Simulation summary

Pt3Zn3AlSn (space group Amm2) by LAK (remark: doubtful: it includes the strain energy of another functional's geometry) => formation energy -0.41 eV/atom
NbMoSe2Te2 (space group P-6m2) by MACE-MPA-0 (machine-learned potential) (remark: doubtful: it includes the strain energy of another functional's geometry) => formation energy -0.59 eV/atom
SnHf3Se2Te6 (space group P3m1) by PET-MAD-S 1.6 (machine-learned potential) (remark: doubtful: it includes the strain energy of another functional's geometry) => formation energy -0.68 eV/atom
NiCuAl2 (space group P4/mmm) by DFT (LDA) => formation energy -0.47 eV/atom